Calculated properties

RaCeN2 (P63/mmc) | r²SCAN | direction-averaged phonon thermal conductivity of the isotopically pure crystal at 300 K from the Boltzmann transport equation with r2SCAN: 1.99 W m⁻¹ K⁻¹ | relative weight of four-phonon processes in the scattering of heat-conducting phonons at 300 K (r2SCAN Boltzmann transport): 13 %
PdTe (P63/mmc), wavelength: 633, thickness: 10 | PBEsol | smallest principal value of ħω_p: 5.16 eV
SbBO3 (P21/c) | PBEsol | V/N: 14 Å³/atom
Sr3Co(CN)3 (P63/m), temperature: 300 | r²SCAN | largest principal value of the r2SCAN BTE lattice thermal conductivity tensor at 300 K: 2.89 W m⁻¹ K⁻¹ | smallest eigenvalue of the κ_L tensor at 300 K (r2SCAN-BTE): 1.78 W m⁻¹ K⁻¹ | ratio of maximum to minimum directional lattice thermal conductivity at 300 K from the Boltzmann transport equation with the r2SCAN functional: 1.63 | direction-averaged phonon thermal conductivity of the isotopically pure crystal at 300 K from the Boltzmann transport equation with r2SCAN: 2.16 W m⁻¹ K⁻¹ | r2SCAN coherence fraction κ_C/(κ_P + κ_C) at 300 K: 13 % | relative weight of four-phonon processes in the scattering of heat-conducting phonons at 300 K (r2SCAN Boltzmann transport): 31 %
Ac2ZnO4 (Cmce) | HSE06 | calculated E_g: 2.8 eV
MgCd2TeO6 (P21/c) | r2SCAN+rVV10 | m*_DOS,e: 0.27 m₀ | smallest principal value of the conduction-band effective mass tensor: 0.27 m₀ | heaviest principal electron mass: 0.28 m₀ | splitting between the lowest and next conduction bands at the conduction band minimum: 2.55 eV | valence-band DOS effective mass: 2.72 m₀ | smallest principal effective mass of holes: 1.87 m₀
HfSeS (P3m1) | r²SCAN | electronic dielectric constant: 8.63 [measured: HfSeS (CdI2 type, P-3m1): electronic permittivity = 9.8 (in the basal plane, 298 K, infrared reflectance)]
Sr2Ge2SeS3 (P21) | r2SCAN+rVV10 | formation energy: -1.4 eV atom⁻¹
Ba3Ca4Pt (R-3m) | PBEsol | net magnetization: 0.0 μ_B/atom
NH3 (P63/mmc) | r2SCAN+rVV10 | net magnetization: 0.0 μ_B/atom
epsilon-TaN (P-62m) | r2SCAN, for the best-conducting or the mean polarisation | ħω at interband Im ε = 1 (best-conducting or mean polarization): 1.02 eV | lowest plasmon energy ħω_p (highest-conductivity or averaged polarization): 0.66 eV
BaCdSe2 (P3m1) | r2SCAN+rVV10, averaged at 300 K | avg. m_h*: 1.67 m₀